Calculated properties

Calculations on Pt on Si's site next to interstitial F in diamond cubic Si (Fd-3m) (charge +1, Cs but nearly C3v symmetry, local vibrational mode: the only one found about its light atoms, mainly a stretch of Si-F) with r2SCAN meta-GGA (remark: further local modes may be missing) yield an isotope shift of the harmonic wavenumber (³⁰Si in place of ²⁸Si at a Si 1.63 Å from the defect's F) of -10.4 cm-1.
With r2SCAN meta-GGA, we obtain for a carbon–lithium defect pair (C$_{\mathrm{Si}}$–Li$_{\mathrm{i}}$) in α-quartz SiO$_2$ (P3$_2$21) (charge 0, C1 symmetry, local vibrational mode: the 2nd highest of 3, mainly a stretch of O-C, in a phonon gap) (remark: its lab check passed, but had no case like this) an isotope shift of the harmonic wavenumber (¹³C in place of ¹²C at the defect's C) of -18.3 cm-1 and an isotope shift of the harmonic wavenumber (¹⁸O in place of ¹⁶O at an O 1.41 Å from the defect's C) of -11.9 cm-1.
With r2SCAN meta-GGA, we obtain for a carbon–silicon defect pair (C$_{\mathrm{O}}$–Si$_{\mathrm{Hf}}$) in monoclinic HfO$_2$ (charge +4, at a 3-fold site of O, C1 symmetry, local vibrational mode: the 3rd highest of 3) (remark: its lab check passed, but had no case like this; may lie within the host's longitudinal optical band) an isotope shift of the harmonic wavenumber (¹³C in place of ¹²C at the defect's C) of -5.1 cm-1 and an isotope shift of the harmonic wavenumber (³⁰Si in place of ²⁸Si at the defect's Si) of -5.1 cm-1.
With r2SCAN meta-GGA, we obtain for a magnesium–carbon defect pair (Mg$_{\mathrm{Si}}$–C$_{\mathrm{i}}$) in 4H-SiC (P6$_3$mc) (4H polytype, charge -2, Cs symmetry, local vibrational mode: the 2nd highest of 3, mainly a stretch of Si-C) (remark: may lie within the host's longitudinal optical band) an isotope shift of the harmonic wavenumber (¹³C in place of ¹²C at the defect's C) of -8.2 cm-1 and an isotope shift of the harmonic wavenumber (¹³C in place of ¹²C at a C 1.33 Å from the defect's C) of -8.8 cm-1.